[HSE06 ΔSCF on r2SCAN+rVV10 geometries] bare monoclinic ZrO2(001), surface Zr atom (bonded to 4 O, and to Cl of the adsorbate; 0.5 Å below the adsorbate-free surface's top heavy atom) beside reacted MoO2Cl2 (split into ClMoO2 (on O and Zr) and Cl (on Zr)), coverage 0.93 per nm² (remark: its lab check passed, but had no case like this; the surface is metastable, as it has a lower form; other products may be lower; less sure for a transition metal in a compound): Zr 3d5/2 CLS relative to the substrate component = 0.11 eV